Simulation summary

r2SCAN+rVV10 run on K2NaSnAs2 [Ibam] finished: average Bader volume per K atom = 24.5 Å3, average Bader volume per Na atom = 10.1 Å3, average Bader volume per Sn atom = 26.2 Å3, average Bader volume per As atom = 46.5 Å3
DFT-r2SCAN run on Co₄As₃P [Pm, #6] finished: magnetic moment per atom = 0.16 Bohr magnetons per atom
DFT-r2SCAN run on Ca₂Ir₂ZnGe₃ [Cm, #8] finished: plasma frequency = 4.09 eV, root-mean-square Fermi velocity = 5.39 ×10⁵ m/s, interconnect figure of merit ρλ = 16.6 ×10⁻¹⁶ Ω m², ω_p,min = 3.09 eV, maximum plasma frequency = 5.41 eV, resistivity–mean free path product along the best axis = 10.1 ×10⁻¹⁶ Ω m²
DFT-r2SCAN run on LaPtCuSi₂ [I4̄m2, #119] finished: modulus of rigidity (G) = 66.8 GPa, modulus of elasticity = 171 GPa, Poisson coefficient = 0.28, crystal density = 8.50 g/cm^3, B = 130 GPa, universal elastic anisotropy index = 0.26
DFT-r2SCAN run on YZn₃Ga [I4mm, #107] (remark: metallic, and in good metals electrons carry most of the heat) finished: Pugh's ratio B/G = 1.78, longitudinal sound velocity v_L = 4.79 km/s, transverse sound velocity = 2.72 km/s, mean acoustic wave velocity = 3.02 km/s, Debye temperature T_D = 345 K, minimum lattice thermal conductivity = 0.84 W/(m K)
DFT-HSE06 run on NaSr₂YSe₄ [P2/m, #10] finished: calculated lowest direct bandgap = 2.16 eV, calculated electronic band gap E_g with SOC included = 2.03 eV, calculated SOC-corrected minimum direct gap = 2.03 eV
DFT-r2SCAN run on RhPd₃Si₂ [Pmc2₁, #26] finished: unscreened Drude plasma frequency ħω_p = 3.37 eV, minimum unscreened plasma energy over polarizations = 2.40 eV, energy of the lowest-lying plasmon = 17.94 eV, solar absorptance of an opaque sample = 46 %, T_vis of a 10 nm film = 24 %, width of the energy range where the principal components of Re ε differ in sign = 0.00 eV
DFT-r2SCAN run on Rb₂SnO₂ [P1̄, #2] finished: average Bader volume per Rb atom = 27.6 Å3, average Bader volume per Sn atom = 32.0 Å3, average Bader volume per O atom = 18.0 Å3
DFT-r2SCAN run on Nd₂B₈O₁₅ [P2/c, #13] (remark: 4f levels left out) finished: energy above the convex hull = 10 meV atom⁻¹, crystal density = 4.80 g/cm^3
DFT-r2SCAN run on LiSrTlSn [R3m, #160] finished: volume = 28.6 Å^3/atom
DFT-r2SCAN run on NbNi₆Cu [P6̄m2, #187] finished: orbital-resolved DOS at E_F for Nb 4d (eV⁻¹ per Nb atom) = 0.22, orbital-resolved DOS at E_F for Ni 3d (eV⁻¹ per Ni atom) = 0.69, orbital-resolved DOS at E_F for Cu 3d (eV⁻¹ per Cu atom) = 0.19
r2SCAN+U run on Co7(HPO4)4(PO4)2 [P-1] finished: mean atoms-in-molecules (AIM) charge on Co = 1.49 e, mean atoms-in-molecules (AIM) charge on H = 0.66 e, mean atoms-in-molecules (AIM) charge on P = 3.88 e, mean atoms-in-molecules (AIM) charge on O = -1.52 e
DFT-r2SCAN run on Y₂Ni₃IrGe₄ [P4̄m2, #115] finished: worst-axis resistivity scaling figure of merit ρ_0 × λ = 27.3 ×10⁻¹⁶ Ω m²
r2SCAN+rVV10 run on Y4AlSe2 [Cmcm] finished: Y–Se nearest-neighbor distance = 2.79 angstrom, Y–Al nearest-neighbor distance = 3.00 angstrom
r2SCAN+rVV10 run on CeOBr2 [P63/mmc] finished: EFG V_zz (Ce) = 25.3 ×10²¹ V/m², Ce-site field-gradient asymmetry parameter = 0.00, EFG V_zz (O) = -2.18 ×10²¹ V/m², O-site field-gradient asymmetry parameter = 0.00, magnitude of e²qQ/h at the O site = 1.35 MHz, highest zero-field quadrupole resonance frequency of the O nuclei = 0.405 MHz
r2SCAN+rVV10 run on Si₂Te₃S [Cm, #8] finished: EFG V_zz (Si) = 0.36 ×10²¹ V/m², Si-site field-gradient asymmetry parameter = 0.55, EFG V_zz (S) = -12.7 ×10²¹ V/m², S-site field-gradient asymmetry parameter = 0.76, magnitude of e²qQ/h at the S site = 21.4 MHz, highest zero-field quadrupole resonance frequency of the S nuclei = 11.7 MHz